DFT results

Task: estimate the r2SCAN+rVV10 result for Ba1 Br2 Cd1 O2 Pb1 (space group Cm).
Answer: hole mass (harmonic mean over directions) 2.190 m_e

Task: estimate the HISS result for the Nb-Ta-Mo compound NbTa₂Mo₃ (space group Amm2).
Answer: density of states within about 0.2 eV of the Fermi level 0.576 states/eV per atom

Task: estimate the DFT-LDA result for ordered CdS₀.₂₅Se₀.₇₅ (space group R3m) (remark: without LO-TO splitting).
Answer: highest zone-center phonon 281 cm⁻¹

Task: estimate the PET-MAD-S 1.6 (machine-learned potential) result for C3 N1 Ti4 (space group P4/mmm).
Answer: bulk modulus 253 GPa